First-principles data

r²SCAN ΔSCF on r²SCAN+rVV10 geometries run on clean, distorted cubic TaN(100) surface, surface Ta atom (bonded to 5 N, and to O of the adsorbate; 0.6 Å below the adsorbate-free surface's top heavy atom; one of 2 alike) beside intact adsorbed HCOOH, coverage 0.65 per nm² (remark: its lab check passed, but had no case like this; the thin slab distorts; the surface is metastable, as it has a lower form; the slab is probably too thin, so it may be 0.4 eV off; its calibration, in a metal, may not carry over; at best metastable, as a reacted form is lower) finished: Ta 4f7/2 core-level binding energy (CLBE, Fermi-level reference, aligned to one measured peak) = 23.87 eV